[r²SCAN+U+rVV10] CuReO4 [P2/c]: mass density = 7.91 g/cm^3, formation energy with respect to competing phases = -18 meV atom⁻¹; vs observed: CuReO4 (phase not stated): density = 5.7 g/cm³
[r²SCAN+D4] trigonal AlTa4Se9 [P3m1]: mass density = 5.94 g/cm^3, formation energy with respect to competing phases = 189 meV atom⁻¹, DOS at E_F = 0.48 per eV per atom
[r²SCAN+rVV10] orthorhombic GeSi13C14 [Pmm2]: mass density = 3.45 g/cm^3, formation energy with respect to competing phases = 26 meV atom⁻¹, crystal binding energy relative to isolated atoms = 6.51 eV/atom
[r2SCAN] trigonal Cs3Sc8Zr4O8N8 [P321]: mass density = 5.14 g/cm^3, formation energy with respect to competing phases = 40 meV atom⁻¹, crystal binding energy relative to isolated atoms = 6.39 eV/atom, DOS at E_F = 0.13 per eV per atom
[r2SCAN] KGd(CO3)2 [C2/c]: mass density = 3.87 g/cm^3, formation energy with respect to competing phases = 73 meV atom⁻¹, crystal binding energy relative to isolated atoms = 5.93 eV/atom
[r2SCAN] orthorhombic LaPd2Pb [Pmma]: mass density = 10.02 g/cm^3, formation energy with respect to competing phases = 6 meV atom⁻¹, crystal binding energy relative to isolated atoms = 4.50 eV/atom, DOS at E_F = 0.51 per eV per atom
[r2SCAN] orthorhombic Mg2Sc2O5 [Pbam]: mass density = 3.90 g/cm^3, crystal binding energy relative to isolated atoms = 6.24 eV/atom
[r2SCAN] hexagonal TaSi4N7 [P63mc]: mass density = 4.78 g/cm^3, formation energy with respect to competing phases = 166 meV atom⁻¹, crystal binding energy relative to isolated atoms = 6.13 eV/atom
[r2SCAN] Zr15WO9N16 [R3]: mass density = 6.11 g/cm^3
[r2SCAN] triclinic Y2BiGaO7 [P-1]: mass density = 6.57 g/cm^3, crystal binding energy relative to isolated atoms = 5.57 eV/atom
[r2SCAN] tetragonal YRe4Si2 [P42/mnm], NSP calculation: mass density = 13.24 g/cm^3, crystal binding energy relative to isolated atoms = 6.66 eV/atom, DOS at E_F = 0.486 per eV per atom
[r2SCAN] orthorhombic LiZn2GaO4 [Pmn21]: mass density = 5.00 g/cm^3, formation energy with respect to competing phases = 1 meV atom⁻¹, crystal binding energy relative to isolated atoms = 4.27 eV/atom
[r2SCAN] ScRh2Si2 [I4/mmm]: mass density = 6.62 g/cm^3, formation energy with respect to competing phases = -43 meV atom⁻¹, crystal binding energy relative to isolated atoms = 5.94 eV/atom, DOS at E_F = 0.41 per eV per atom
[r2SCAN] monoclinic Ta3NbC [C2/m]: mass density = 13.78 g/cm^3, formation energy with respect to competing phases = 90 meV atom⁻¹, crystal binding energy relative to isolated atoms = 7.87 eV/atom, DOS at E_F = 0.60 per eV per atom
[r2SCAN] CaRhAl [Pnma]: mass density = 4.87 g/cm^3, formation energy with respect to competing phases = 75 meV atom⁻¹, crystal binding energy relative to isolated atoms = 4.41 eV/atom, DOS at E_F = 0.48 per eV per atom
[r2SCAN] tetragonal CeOsSi [P4/nmm]: mass density = 9.71 g/cm^3, formation energy with respect to competing phases = 19 meV atom⁻¹, crystal binding energy relative to isolated atoms = 6.29 eV/atom, DOS at E_F = 0.94 per eV per atom
[r²SCAN+rVV10] RhCuAl2 [Cmme]: mass density = 6.99 g/cm^3, formation energy with respect to competing phases = -39 meV atom⁻¹, crystal binding energy relative to isolated atoms = 5.10 eV/atom, DOS at E_F = 0.08 per eV per atom
[r²SCANh] triclinic Cu16SiB15PSe31 [P1]: mass density = 5.62 g/cm^3
[r²SCAN+rVV10] rhombohedral NaPb2BiSe2S2 [R-3m]: mass density = 6.77 g/cm^3, formation energy with respect to competing phases = 20 meV atom⁻¹, crystal binding energy relative to isolated atoms = 3.44 eV/atom
[r2SCAN] tetragonal Ti2TaOs2Ag2 [I4/mmm]: mass density = 12.68 g/cm^3, formation energy with respect to competing phases = 192 meV atom⁻¹, crystal binding energy relative to isolated atoms = 5.89 eV/atom, DOS at E_F = 0.73 per eV per atom
[r2SCAN] tetragonal ScPd6Sn [P4/mmm]: mass density = 10.48 g/cm^3, formation energy with respect to competing phases = 1 meV atom⁻¹, crystal binding energy relative to isolated atoms = 4.66 eV/atom, DOS at E_F = 0.30 per eV per atom
[r2SCAN] hexagonal Be3N2 (triberyllium dinitride) [P63/mmc]: mass density = 2.70 g/cm^3, formation energy with respect to competing phases = 31 meV atom⁻¹, crystal binding energy relative to isolated atoms = 5.38 eV/atom; vs observed: density = 2.71 g/cm³ (β, hexagonal, theoretical density)
[LDA] monoclinic OsRh15Ge8 [Pm]: mass density = 11.94 g/cm^3, formation energy with respect to competing phases = 46 meV atom⁻¹, DOS at E_F = 0.73 per eV per atom
[r2SCAN] monoclinic La2Zr4Al3C3 [C2/m]: mass density = 5.52 g/cm^3, formation energy with respect to competing phases = 90 meV atom⁻¹, crystal binding energy relative to isolated atoms = 6.03 eV/atom, DOS at E_F = 0.36 per eV per atom